Calculated properties

We ran PET-OMAD-S (machine-learned potential) on a neutral Zr-on-Ag antisite in Zr2AgAl (space group P4/mmm) (32-atom cell, from the pure elements) and found that its formation energy is 0.77 eV.

When neutral Zr on the Sc site (site 1 of 2) in Sc2PbZrO6 (space group #146) (70-atom supercell, elemental reference states) is calculated with DFT (r2SCAN), the formation energy is 1.55 eV.

We ran hybrid DFT (HSE06) on neutral Te on the Se site (site 2 of 2) in Ge6S3Se2Te (space group #8) (36-atom supercell, elemental reference states) (remark: doubtful: it includes the strain energy of another functional's geometry) and found that its formation energy is 0.60 eV.

We ran DFT (PBEsol) on a neutral W-on-Mo antisite (site 2 of 5) in WMo11 (space group Immm) (24-atom cell, Mo-rich) and found that its formation energy is 0.06 eV.